First-principles data

| crystal | space group | system | method | remark | energy relative to the ferromagnetically initialized state [meV per Fe atom] |
|---|---|---|---|---|---|
| Fe1 Ge2 | P4/mmm | ferromagnetic (100) planes stacked antiferromagnetically | WC | doubtful: it includes the strain energy of another functional's geometry | 2.35 |
| Fe2 In1 Si1 | P4/mmm | ferromagnetic (110) planes stacked antiferromagnetically | HISS | doubtful: it includes the strain energy of another functional's geometry | 31.65 |